Simulation summary

| crystal | space group | case | method | surface energy per unit area [J m-2] |
|---|---|---|---|---|
| ZnSn(BO3)2 | R-3 | (0001) surface | r2SCAN+rVV10 | 1.14 |